SrMgAu5 (I-4m2), Pb substituting for Mg, 1 in 4
functional: r²SCAN
unit-cell edge length a: 7.262 angstrom
c: 5.467 angstrom
doped-site bond distance d_avg, averaged over the 10 nearest neighbours: 3.021 angstrom
relative variation of the volume per atom: 2.063 %